Calculated properties

Task: estimate the B2GP-PLYP-D3(BJ)//ωB97X-D3(BJ) result for the gas-phase dissociative electron attachment e⁻ + GeMe3(NEt2) → GeMe2(NEt2) + CH3⁻ (remark: not checked against measurements).
Answer: thermodynamic threshold (T = 0 K) 3.27 eV

Q: What does r²SCAN+rVV10//rev-vdW-DF2 give for V₄Al₂₃ (P6₃/mmc)?
A: The ΔHf(298 K), harmonic approximation is -0.176 eV per atom.